DFT results

Within HSE06, La on Al's site next to Zr on Al's site in alpha-Al2O3 (R-3c) (charge +2, spin 1/2, about C1 symmetry, nucleus: O with 4 Al at 1.88 to 2.24 Å and 1 O at 2.09 Å, with the most spin) is found to have a principal ¹⁷O hyperfine value (smallest in size) of 27.3 MHz, a principal ¹⁷O hyperfine value (middle in size) of 27.5 MHz, a principal ¹⁷O hyperfine value (largest in size) of -232 MHz and a core-polarization part of the isotropic ¹⁷O hyperfine coupling of 72.8 MHz.

Within HSE06, a substitutional magnesium impurity at the hafnium site neighboring a substitutional niobium impurity at the hafnium site in monoclinic hafnium dioxide (P2$_1$/c, #14) (charge 0, spin 1/2, about C1 symmetry, nucleus: O with 1 Mg at 2.17 Å and 2 Hf at 2.17 to 2.23 Å, with the most spin) (remark: this charge is never the stable one) is found to have a principal ¹⁷O hyperfine value (smallest in size) of 81.5 MHz, a principal ¹⁷O hyperfine value (middle in size) of 82.2 MHz, a principal ¹⁷O hyperfine value (largest in size) of -297 MHz and a core-polarization part of the isotropic ¹⁷O hyperfine coupling of 107 MHz.